Calculated properties

Mg2CuGe (#216); AM05; N(E) within ~0.2 eV of EF 0.431 states/eV per atom; average Fermi velocity 9.102 10⁵ m/s
Y2Sc3N5 (#166); PET-OMat-S (machine-learned potential); bulk elastic modulus 174 GPa
GaBNP (#187), +0.8% strain applied along the [11-20] axis; PBE+D3(BJ); total energy per atom referenced to zero strain 1.049 meV per atom; axial stress under uniaxial loading (tensile positive) 2.878 GPa
In2Au3Sn2 (#12); PET-OMat-S (machine-learned potential) (remark: doubtful: it relaxed to a cell whose proportions differ from the given one's by over 8%); lowest zone-centre optic mode frequency (negative when imaginary) 28.06 1/cm